DFT results

Task: estimate the r2SCAN+rVV10 result for rhombohedral In3Te2 in R-3m, No. 166.
Answer: shortest In–Te bond length 3.04 Å

Task: estimate the r2SCAN+rVV10 result for triclinic C18H14N2O4 in P-1, No. 2.
Answer: shortest H–O bond length 1.06 Å, shortest C–H bond length 1.08 Å, shortest C–O bond length 1.23 Å, shortest C–N bond length 1.33 Å and nearest-neighbour spacing d(C–C) 1.38 Å

Q: What does r2SCAN give for MgCoNi2C in P4/mmm?
A: The shortest Ni–C bond length is 1.89 Å, the shortest Co–C bond length is 1.90 Å and the shortest Mg–Co bond length is 2.68 Å.

Q: What does r2SCAN+rVV10 give for CuMnIn4Se8 in R3m?
A: The shortest Cu–Se bond length is 2.44 Å, the shortest In–Se bond length is 2.59 Å and the shortest Mn–Se bond length is 2.62 Å.